Calculated properties

Calculations on CuAl (P-6m2) (-1.5% uniaxial strain along [0001]) with GGA-PBEsol yield a DOS near EF (about ±0.2 eV) of 0.251 states/eV per atom and a Fermi-surface average of vF of 8.433 10⁵ m/s.
Calculations on NbWSi4 (C2/m) (-3% biaxial strain in the (001) plane, other dimensions held) with AM05 yield a DOS near EF (about ±0.2 eV) of 0.257 states/eV per atom.
With GGA-PBE, we obtain for NbSnSe2Te2 (P2/m) a DOS near EF (about ±0.2 eV) of 0.400 states/eV per atom.
With DFT-LDA, we obtain for Co2TiAl4 (Cm) (-2.25% uniaxial strain along [001]) a DOS near EF (about ±0.2 eV) of 0.652 states/eV per atom, an E_strained − E_unstrained of 2.830 meV per atom and an axial stress under uniaxial loading (tensile positive) of -2.917 GPa.
With LDA+U, we obtain for Ni2OSBr2 (Pmm2) a DOS near EF (about ±0.2 eV) of 0.347 states/eV per atom, a degree of spin polarisation around EF of 99.54 % and a maximum site-projected spin moment of 1.345 Bohr magnetons.
With optB88-vdW, we obtain for TiMoSe2Te2 (P-6m2) (on the lattice of WMoSe2Te2) a DOS near EF (about ±0.2 eV) of 0.401 states/eV per atom.
Calculations on Mo3Fe3AlGe (Pm) with SCAN yield a DOS near EF (about ±0.2 eV) of 0.534 states/eV per atom, a degree of spin polarisation around EF of -9.91 % and a maximum site-projected spin moment of 2.552 Bohr magnetons.
With GGA-PBE, we obtain for chromium arsenate (I-4) (on the lattice of AlAsO4) a DOS near EF (about ±0.2 eV) of 0.725 states/eV per atom, a degree of spin polarisation around EF of 100 % and a maximum site-projected spin moment of 2.227 Bohr magnetons.